We ran LDA on tetragonal (P42/nmc) HfO2 with Al on 6.25% of the cation sites and compensating vacancies on 1.56% of the O sites, with the dopants filling adjacent cation planes in turn, normal to the polar phase's b axis (stress-free, Hf30Al2O63 cell) (remark: not checked against measurements) and found that its theoretical Eg (counting any defect levels) is 4.30 eV.
When anatase-phase TiO₂ with 2 Ti replaced by Y and 2 O replaced by F in a cell of 8 formula units (minimum-energy configuration among those examined, no residual stress, sp. gr. P1̄) is calculated with HSE06 on r2SCAN+rVV10 geometries (remark: not checked against measurements; the anatase cell is partly reconstructed), the theoretical Eg is 4.07 eV.
We ran HSE06 on r2SCAN+rVV10 geometries on a 5-layer stack of WSe2 in AbA BaB CbC BaB AbA stacking (sites labeled bottom to top, uppercase for anions and lowercase for cations) (remark: not checked against measurements) and found that its theoretical Eg is 1.63 eV.
When wurtzite GaN co-doped with Mg (25% of cation sites) and Zr (25% of cation sites) (σ = 0, Ga₂₄Mg₁₂Zr₁₂N₄₈ SQS (one configuration), homogeneous P reversal, wurtzite → h-BN-like → inverted wurtzite) is calculated with HSE06 on r2SCAN+rVV10 geometries, the theoretical Eg (at the transition state) is 2.31 eV.